First-principles data

Al₂Cu (space group I4/mcm), Hf replacing Al (Hf_Al) by PBEsol (remark: not checked against measurements) → ΔEf relative to the most stable Hf site (Cu-rich limit set by E_f = 0 for a native defect) 0.00 eV, ΔEf relative to the most stable Hf site (Al-rich limit set by E_f = 0 for a native defect) 0.00 eV, formation energy relative to the most stable Hf site, at the midpoint of the chemical potential range 0.00 eV
Al₃Sc (space group Pm3̄m), Hf replacing Sc (Hf_Sc) by r2SCAN (remark: not checked against measurements) → ΔEf relative to the most stable Hf site (Al-rich limit set by E_f = 0 for a native defect) 0.00 eV, ΔEf relative to the most stable Hf site (Sc-rich limit set by E_f = 0 for a native defect) 0.00 eV, formation energy relative to the most stable Hf site, at the midpoint of the chemical potential range 0.00 eV